{"formula": "CoAgCu", "sg": "P3m1", "case": "+3% shear strain between [11-20] and [0001]", "xc": "AM05", "total magnetic moment per atom [μB/atom]": 0.0}
{"formula": "Co3Au3Sn2", "sg": "P-6m2", "case": "+3% biaxial strain in the (0001) plane, other dimensions held", "xc": "PBEsol", "total magnetic moment per atom [μB/atom]": 0.5}
{"formula": "Mo3ReS4Se4", "sg": "P3m1", "case": "-1.5% biaxial strain in the (0001) plane", "xc": "r2SCAN+rVV10", "total magnetic moment per atom [μB/atom]": 0.1}
{"formula": "Rb2LiMoF6", "sg": "Fm-3m", "xc": "RPBE", "total magnetic moment per atom [μB/atom]": 0.3}